Computed values

| formula | symmetry | system | functional | remark | electron band mass [m₀] |
|---|---|---|---|---|---|
| InAl5As6 | Pmm2 | - | optB88-vdW | - | 0.22 |
| barium manganite | R3m, #160 | ε_biax = +3% in the (0001) plane | DFT-PBEsol | doubtful | 2.77 |
| Fe1 H6 Mg1 Pb1 | F4̄3m, #216 | under an applied pressure of 8 GPa | DFT-PBEsol | - | 0.69 |
| Cl1 O4 P1 Sc4 | C2/m, #12 | - | DFT-PBE | doubtful | 0.95 |
| lead tellurite | P2₁/m, #11 | [010] axis strained uniaxially by +1% | DFT-r2SCAN | - | 1.54 |
| cubic cesium lead bromide | - | - | BLYP | - | 0.22 |
| Ag1 Na1 Nb2 O6 | R3, #146 | - | vdW-DF2 | doubtful: the result may have an error that comes from the set-up or the analysis | 1.05 |
| ordered In₀.₅Ga₀.₅Se | R3m, #160 | - | DFT (LDA) | doubtful: the gap is so narrow that the bands may be inverted | 0.06 |
| Sn4Se5S3 | Cm | -2% biaxial strain in the (010) plane | DFT-PBEsol | - | 0.35 |
| Ag1 Cl2 Na1 | Amm2, #38 | - | DFT-PBEsol | - | 0.30 |
| Cs1 F6 Hf1 Tl1 | P3m1, #156 | - | DFT-PBEsol | - | 0.97 |
| As1 O4 Ta1 | Cmmm, #65 | under an applied pressure of 4.5 GPa | DFT-PBEsol | - | 0.27 |
| GeSi2N4 | Pm | -0.8% uniaxial strain along [001] | GFN1-xTB (tight binding) | - | 0.86 |
| Cd3 S2 Se2 Zn1 | Pm, #6 | - | DFT-PBE | - | 0.10 |
| SnPbBr4 | P2/m | - | SCAN | - | 0.41 |
| Ga1 In1 S6 Sc2 | Cm, #8 | ε_biax = +2% in the (001) plane | DFT (LDA) | - | 0.82 |